Simulation summary

Within PBEsol ΔSCF on r2SCAN+rVV10 geometries, a surface Zn atom (bonded to 3 O, and to C and Zn of the adsorbate; 1.5 Å below the adsorbate-free surface's top heavy atom) beside intact adsorbed ZnMe2 on bare a-InGaZnO4 (θ = 0.86 nm⁻²) (remark: its lab check passed, but had no case like this; one small patch, and a learned potential made the glass; its calibration, in a metal, may not carry over; at best metastable, as a reacted form is lower) is found to have a core-level Zn 2p3/2 binding energy (from the vacuum level of the adsorbate-free surface, calibrated to one measured line) of 1027.36 eV.

A surface Zn atom (bonded to 2 O and 2 F; 1.2 Å below the surface's top heavy atom; one of 4 alike) of fluorinated wurtzite ZnO(10-10), with 11.9 F per nm² was studied in r2SCAN ΔSCF on r2SCAN+rVV10 geometries (remark: its lab check passed, but had no case like this; the surface is metastable, as it has a lower form; its calibration, in a metal, may not carry over), where its core-level Zn 2p3/2 binding energy (from the vacuum level, calibrated to one measured line) equals 1028.17 eV.